Within r2SCAN+rVV10, Cu3Ge2Sb5 [I-43m] is found to have a density ρ of 7.52 g/cm³, a ΔE vs. competing phases of 300 meV per atom, a cohesion energy of 3.15 eV atom⁻¹ and a Fermi-level density of states of 0.39 per eV per atom.
Within DFT (r2SCAN), Ir2O3 [Ia-3] is found to have a calculated bandgap of 0.35 eV.
Within DFT (r2SCAN), HfMg4N4 [R-3m] is found to have a volume of 11.6 Å3/atom.
C2F5N2Sb [Cmcm] was studied in HSE06+D3, where its calculated direct gap Eg^dir equals 6.58 eV, its density ρ equals 2.68 g/cm³ and its ΔE vs. competing phases equals 378 meV per atom.
La2O6TbTi [P21/c] was studied in r2SCAN+U (remark: 4f moments left out), where its net magnetic moment μ equals 0.00 μB per atom.
Within DFT (r2SCAN), BaLa5Ir3 [P21/m] is found to have a density ρ of 7.34 g/cm³, a ΔE vs. competing phases of 9 meV per atom, a cohesion energy of 5.42 eV atom⁻¹ and a Fermi-level density of states of 0.66 per eV per atom.
Within DFT (r2SCAN), GeSi3 [P-6m2] is found to have a volume of 20.7 Å3/atom.
Within DFT (r2SCAN), Be4CaMgP4 [P2/m] is found to have a shear modulus of elasticity of 63 GPa and a Young modulus of 153 GPa.
CaCoCrWSe6 [P-1] was studied in DFT (r2SCAN), where its volume equals 22.3 Å3/atom.
Be4LiN3 [P3m1] was studied in DFT (r2SCAN), where its K0 equals 165 GPa.
Within DFT (r2SCAN), Co3Ge3Zr [C2/m] is found to have a heat of formation of -0.04 eV atom⁻¹.
MgO5SbSc [Cc] was studied in r2SCAN+rVV10, where its net magnetic moment μ equals 0.00 μB per atom.
Within DFT (r2SCAN), Al3LuO6 [Cmcm] is found to have a net magnetic moment μ of 0.00 μB per atom.
Within hybrid DFT (HSE06), GdS2 [P21/c] is found to have a calculated bandgap of 1.13 eV.
Al3Mo2Sr3 [P4/nmm] was studied in DFT (r2SCAN), where its volume equals 32.3 Å3/atom.
Within r2SCAN+U+rVV10, FePdSbO5 [P21/c] is found to have a volume of 12.1 Å3/atom.
Within hybrid DFT (HSE06), FeGa3N4 [P3m1] is found to have a calculated direct gap Eg^dir of 2.86 eV.
a BeNOSc(01-12) slab [P3m1] was studied in DFT (r2SCAN), where its E_surf equals 1.29 J/m2.
Within r2SCAN+U, Fe3K2O4 [Ibam] is found to have a heat of formation of -1.45 eV atom⁻¹.
Within BEEF-vdW against the same mixture relaxed again, BeGeW2Te6 [P-1] (compare: mixture) is found to have a reaction energy for formation from competing phases with the BEEF-vdW functional of 23 meV per atom.
Within r2SCAN+U, CdCu3MnO6Sb [C2] is found to have a K0 of 124 GPa.
Within r2SCAN+rVV10, an In3Li3Sn5(2 2 1) slab [P-42m] is found to have an E_surf of 0.67 J/m2.
Na2Mg3F8 [C2/m] was studied in DFT (r2SCAN), where its net magnetic moment μ equals 0.00 μB per atom.
N2O7Zr [P21/c] was studied in r2SCAN+rVV10, where its net magnetic moment μ equals 0.00 μB per atom.
Se5Ta2 [P21/m] was studied in r2SCAN+rVV10, where its volume equals 23.0 Å3/atom.
CoHfS3 [P-3m1] was studied in r2SCAN+rVV10, where its heat of formation equals -1.23 eV atom⁻¹.
CaGaBr3 [R-3c] was studied in hybrid DFT (HSE06), where its calculated bandgap equals 4.21 eV.
CoPdScSn [P4/nmm] was studied in DFT (PBEsol), where its maximum local moment m_max equals 0.92 μB, its μ_0M_s equals 0.00 T, its absolute spin polarisation at the Fermi level equals 0.00 % and its magnetic energy difference ΔE = E_other − EFM (lowest-energy other order) equals -15 meV per magnetic atom.
Within r2SCAN+rVV10, LaVS4 [P-1] is found to have a density ρ of 4.11 g/cm³, a ΔE vs. competing phases of 70 meV per atom, a cohesion energy of 5.13 eV atom⁻¹ and a Fermi-level density of states of 0.09 per eV per atom.
Within hybrid DFT (HSE06), NaAgSc2Se4 [R-3m] is found to have a calculated direct gap Eg^dir of 2.77 eV.
Within r2SCAN+rVV10, Cu2Hg2Se5Sn [C2] is found to have a heat of formation of -0.29 eV atom⁻¹.
Within DFT (r2SCAN), Mn3Si [Pm-3m] is found to have a K0 of 140 GPa.